Crystal, System, Theory, Remark, Cross section at the 1st of 2 maxima in the O K-edge NEXAFS spectrum [Mb], O K-edge XAS peak cross-section (peak 2 of 2) [Mb]
"amorphous multicomponent oxide with In, Ga and Zn cations in a mole ratio of 3:1:2", "O atom (neighbours In at 2.08 Å (which has 5 O), In at 2.10 Å (5 O), In at 2.16 Å (5 O)), melt-quench model no. 1, without defects, 1 eV smearing, energy calibration from the experimental ZnO peak position", r2SCAN with a full core hole, not checked against measurements; a learned potential made the glass, 1.08, 0.75